Simulation summary

Formula	Space group	Theory	Result	experiment
Yb2Te4SO14	P-1	DFT (r2SCAN)	sizes of spin moments (with spin-orbit coupling, Yb) 0.86 μB	-
lithium uranium chloride Li2UCl6	#162	r2SCAN+U	hole mass (in the ab plane) 7.4 m_e; hole mass (along c) 6.3 m_e	-
CaAl$_{2}$SiO$_{6}$	P2$_{1}$/c	r2SCAN shifted to the HSE06 gap	refractive index at long wavelengths 1.69; electronic permittivity 2.85; refractive index at 589 nm 1.70; birefringence at long wavelengths 0.026; birefringence at 589 nm 0.026; Abbe number 72	CaAl2SiO6 (clinopyroxene, C2/c): refractive index = 1.71 (at 589 nm, least principal value)
VPt$_{6}$Au	P4/mmm	DFT (r2SCAN)	states at Fermi level with spin-orbit coupling 1.06 per eV per atom	-
ordered Sr$_{0.5}$Ca$_{0.5}$Ir$_{2}$	F$\bar{4}$3m	hybrid DFT (HSE06)	calculated band gap 0.0 eV	-
NaUCl$_{4}$	C2/m	r2SCAN+rVV10	volume 28 Å³/atom	-
Ni3Pt4Al	I4/mmm	DFT (r2SCAN)	states at Fermi level with spin-orbit coupling 0.85 per eV per atom; cohesive energy with spin-orbit coupling 5.13 eV/atom	-
SrPd(IO3)4	P1	DFT (r2SCAN)	formation energy -0.7 eV/atom	-
Mn$_{2}$CrTaO$_{6}$	R3	r2SCAN+U	sizes of spin moments (with spin-orbit coupling, Mn) 4.15 μB; sizes of spin moments (with spin-orbit coupling, Cr) 2.40 μB	-
AcNiRhO$_{6}$	P312	r2SCAN+U	formation energy -1.7 eV/atom	-
RbAg2YCl6	R3	r2SCAN+rVV10	nearest neighbours (Y–Cl) 2.64 Å; nearest neighbours (Ag–Cl) 2.70 Å; nearest neighbours (Rb–Cl) 3.15 Å	-
Rb$_{3}$CeAc$_{2}$Te$_{6}$	C2/m	r2SCAN+rVV10	site moments (Ce) 1.05 μB	-
AgPd$_{2}$F$_{6}$	C2/m	DFT (r2SCAN)	effective density of valence states at 300 K 9.5e+19 per cm³; distance to the next valence band of its spin 0.16 eV; distance to the valence top of the other spin 0.05 eV	-
Cu$_{2}$SnF$_{8}$	C2/m	r2SCAN+U	mean Bader basin volume (Cu) 9.1 Å³; mean Bader basin volume (Sn) 9.2 Å³; mean Bader basin volume (F) 13.6 Å³	-
ordered Ba$_{0.5}$Sr$_{0.5}$Br$_{2}$	R$\bar{3}$m	r2SCAN+rVV10	distance to the next valence band 0.19 eV	-
BaY2AgAu2In3	Amm2	DFT (r2SCAN)	absorption of a small sphere in water (400 to 700 nm) 17 μm²/μm³; absorption of a small sphere in water (700 to 1350 nm) 4.4 μm²/μm³	-